Calculated properties

With DFT-HSE06, we obtain for Ti vacancy in Rb2Cu2TiS4 in P42/mcm a triple acceptor level (3-/2-) below E_c of 0.00 eV.
Calculations on the 197Au Mössbauer spectrum of MgAg6Au in P4/mmm with DFT-r2SCAN yield an Au quadrupole splitting of 0.47 mm/s, a principal component of the electric field gradient at the gold site of 4.45 ×10²¹ V/m² and an electric field gradient asymmetry η at the gold nucleus of 0.00.
Calculations on SrIrIn2Ga2 in Pmma with DFT-r2SCAN yield a principal component of the electric field gradient at the iridium site of 3.34 ×10²¹ V/m² and an electric field gradient asymmetry η at the iridium nucleus of 0.00.
Calculations on C24H26N4S2 in P-1 with r2SCAN+rVV10 shifted to the HSE06 gap yield an Abbe number V_d of 3.7.
With DFT-r2SCAN, we obtain for non-crystalline Ti0.56Ta0.18Zr0.12Si0.14 (remark: a learned potential made the glass; the density missed its lab check) an elastic modulus (E) of 97.566 GPa, a mean coordination by solid-angle shells of 12.180 and a mean bond length by solid-angle shells of 2.925 Å.
With DFT-r2SCAN, we obtain for the 193Ir Mössbauer spectrum of ZrRuIr2 in P4/mmm an Ir quadrupole splitting of 1.43 mm/s, a principal component of the electric field gradient at the iridium site of 8.08 ×10²¹ V/m² and an electric field gradient asymmetry η at the iridium nucleus of 0.97.
Calculations on Er(OH)2Cl in P21/m (at 300 K) with r2SCAN+rVV10 yield a lattice thermal conductivity κ_L of an individual 100 nm crystallite along the c axis of 1.8 W/mK.
Calculations on Mg2Au2Sb in P4/mbm with DFT-r2SCAN yield a principal component of the electric field gradient at the gold site of -10.9 ×10²¹ V/m² and an electric field gradient asymmetry η at the gold nucleus of 0.21.